Computed values

## InGaZnO4 in the amorphous state, O atom (bonded to 1 In and 2 Ga; 3.37 Å from the defect) at interstitial H (charge +1; as a hydroxyl; nearest metals Ga at 2.3 Å, Zn at 2.5 Å, Zn at 2.5 Å, In at 2.6 Å and Zn at 2.7 Å)
DFT-r2SCAN results
remark: not checked against measurements; a learned potential made the glass; without the cell's charged background, about 0.2 eV higher per unit of positive charge; with the core hole its sign may differ
initial-state ΔBE(O 1s) vs. the O mean in the defect-free film: 0.27 eV
defect-induced initial-state shift in the O 1s binding energy of the same atom: 0.10 eV